DFT results

When Zr8SiGe3 [P422] is calculated with MACE-MPA-0 (machine-learned potential), the E$_f$ is -0.7 eV/atom.
When Sc$_4$InC$_2$S [P$\bar{6}$m2, #187] is calculated with HSE06 (remark: doubtful: it includes the strain energy of another functional's geometry), the E$_f$ is -1.1 eV/atom.
We ran optB88-vdW on Hf$_4$RuCo [I422, #97] and found that its E$_f$ is -0.4 eV/atom.
When Nb$_2$MnRu [Fm$\bar{3}$m, #225] is calculated with revTPSS, the E$_f$ is -0.1 eV/atom.
We ran SevenNet-0 (machine-learned potential) on KAuICl [R3m, #160] and found that its E$_f$ is -1.1 eV/atom.
When NaCaBN$_2$ [I$\bar{4}$m2, #119] is calculated with RPA@r²SCAN, the E$_f$ is -0.9 eV/atom.
When Sc$_4$Au$_3$In [R$\bar{3}$m, #166] is calculated with PBEsol, the E$_f$ is -0.7 eV/atom.
When Sr$_2$ZnCdO$_2$S$_2$ [Cm, #8] is calculated with r²SCAN+D3(BJ) (remark: doubtful: it includes the strain energy of another functional's geometry), the E$_f$ is -2.0 eV/atom.
When LuKO$_2$ [R$\bar{3}$m, #166] is calculated with PBEsol, the E$_f$ is -2.6 eV/atom.
We ran BEEF-vdW on Ge$_2$P$_2$Te$_5$ [P$\bar{3}$m1, #164] and found that its E$_f$ is 0.1 eV/atom.
When In$_2$AuSn$_2$ [P3m1, #156] is calculated with WC (remark: doubtful: it includes the strain energy of another functional's geometry), the E$_f$ is -0.1 eV/atom.
When Ti$_4$S$_7$Te [R3m, #160] is calculated with HSE06, the E$_f$ is -1.4 eV/atom.
We ran r2SCAN on Ti2Ru4AgAl3 [P4mm] and found that its E$_f$ is -0.7 eV/atom.
We ran LAK on Ag2PbI4 [C2/m] (remark: doubtful: it includes the strain energy of another functional's geometry) and found that its E$_f$ is -0.7 eV/atom.
We ran rev-vdW-DF2 on Pt$_2$CdGa$_2$ [P$\bar{3}$m1, #164] and found that its E$_f$ is -0.4 eV/atom.
We ran GAM on NaLuSb$_2$O$_6$ [R3, #146] (remark: doubtful: it includes the strain energy of another functional's geometry) and found that its E$_f$ is -1.7 eV/atom.
We ran PBEsol+D3(BJ) on ZnSnF6 [P312] and found that its E$_f$ is -2.4 eV/atom.
We ran HSE06 on Nb$_6$Mn$_4$AgPd [I4/mmm, #139] and found that its E$_f$ is 0.4 eV/atom.
When HfZrPtTe4S2 [Cm] is calculated with rVV10, the E$_f$ is -0.7 eV/atom.
We ran PET-OMAD-S (machine-learned potential) on Hf$_2$WSn$_3$ [R$\bar{3}$m, #166] and found that its E$_f$ is 0.2 eV/atom.
We ran PBEsol+SOC on BaCaN12 [Pm] (remark: doubtful: it includes the strain energy of another functional's geometry) and found that its E$_f$ is -0.3 eV/atom.
We ran r2SCAN on Ba$_2$As [Fm$\bar{3}$m, #225] and found that its E$_f$ is -1.1 eV/atom.
We ran HSE06 on Ga3Al2AsN2P2 [Cm] and found that its E$_f$ is -0.5 eV/atom.
When Ag$_2$HgSe$_4$ [I4$_1$/a, #88] is calculated with r²SCAN+SOC, the E$_f$ is 0.0 eV/atom.